Simulation summary

With PBEsol, we obtain for EuPb₃ [Pm3̄m, No. 221] a current-weighted carrier mean free path ℓ (300 K) of 15 nm and an absolute value of the transport spin polarization of 0.0 %. Calculations on Fe5Ir [Cmmm] with PBEsol yield a current-weighted carrier mean free path ℓ (300 K) of 7.4 nm and a current spin polarization (majority spin positive) of 20 %. Calculations on NbMnCo₄ [F4̄3m, No. 216] with PBEsol yield a current-weighted carrier mean free path ℓ (300 K) of 5.2 nm and a current spin polarization (majority spin positive) of 62 %. With PBEsol, we obtain for FeRh4Si2 [R-3m] a current-weighted carrier mean free path ℓ (300 K) of 26 nm and a current spin polarization (majority spin positive) of 76 %. Calculations on FeCoRh4Ga2 [P4/mmm] with PBEsol yield a current-weighted carrier mean free path ℓ (300 K) of 47 nm and a current spin polarization (majority spin positive) of 98 %. With PBEsol, we obtain for ScFe₆Sn₆ [P6/mmm, No. 191] a current-weighted carrier mean free path ℓ (300 K) of 2.3 nm and an absolute value of the transport spin polarization of 0.0 %. With PBEsol, we obtain for W2MnB2 [P4/mbm] a current-weighted carrier mean free path ℓ (300 K) of 6.0 nm and an absolute value of the transport spin polarization of 0.0 %. Calculations on GdRu2Ge2 [I4/mmm] with PBEsol yield a current-weighted carrier mean free path ℓ (300 K) of 6.6 nm and a current spin polarization (majority spin positive) of 17 %. With PBEsol, we obtain for D03 FeCo₃ a current-weighted carrier mean free path ℓ (300 K) of 39 nm and a current spin polarization (majority spin positive) of 91 %. With PBEsol, we obtain for CeCdTl [P63/mmc] a current-weighted carrier mean free path ℓ (300 K) of 1.7 nm and an absolute value of the transport spin polarization of 0.0 %. With PBEsol, we obtain for Ni₃Cu [Pmmm, No. 47] a current-weighted carrier mean free path ℓ (300 K) of 57 nm and a current spin polarization (majority spin positive) of 87 %. Calculations on Cu3Au-type MnPd₃ with PBEsol yield a current-weighted carrier mean free path ℓ (300 K) of 11 nm and an absolute value of the transport spin polarization of 0.0 %. With PBEsol, we obtain for monoclinic Cr₃S₄ a current-weighted carrier mean free path ℓ (300 K) of 1.6 nm and an absolute value of the transport spin polarization of 0.0 %. Calculations on Cu2MnAl Heusler alloy [Fm-3m] with PBEsol yield a current-weighted carrier mean free path ℓ (300 K) of 16 nm and a current spin polarization (majority spin positive) of 58 %. Calculations on CrIr₃ [Pm3̄m, No. 221] with PBEsol yield a current-weighted carrier mean free path ℓ (300 K) of 8.9 nm and a current spin polarization (majority spin positive) of 13 %. With PBEsol, we obtain for Fe₃Ir₄ [I4/mmm, No. 139] a current-weighted carrier mean free path ℓ (300 K) of 2.8 nm and a current spin polarization (majority spin positive) of 17 %. Calculations on W₂Co₂₁B₆ [Fm3̄m, No. 225] with PBEsol yield a current-weighted carrier mean free path ℓ (300 K) of 5.4 nm and a current spin polarization (majority spin positive) of 76 %. With PBEsol, we obtain for Fe₇Al [I4/mmm, No. 139] a current-weighted carrier mean free path ℓ (300 K) of 3.3 nm and a current spin polarization (majority spin positive) of 7 %. With PBEsol, we obtain for Co5Ni [Amm2] a current-weighted carrier mean free path ℓ (300 K) of 59 nm and a current spin polarization (majority spin positive) of 91 %. With PBEsol, we obtain for CrAu₄ [I4/m, No. 87] a current-weighted carrier mean free path ℓ (300 K) of 23 nm and an absolute value of the transport spin polarization of 0.0 %. Calculations on NaCl-type NpP with PBEsol yield a current-weighted carrier mean free path ℓ (300 K) of 12 nm and a current spin polarization (majority spin positive) of -71 %. Calculations on L12 Ni₃In with PBEsol yield a current-weighted carrier mean free path ℓ (300 K) of 16 nm and a current spin polarization (majority spin positive) of 48 %. Calculations on cubic Laves phase TiBe₂ with PBEsol yield a current-weighted carrier mean free path ℓ (300 K) of 5.0 nm and a current spin polarization (majority spin positive) of -10 %.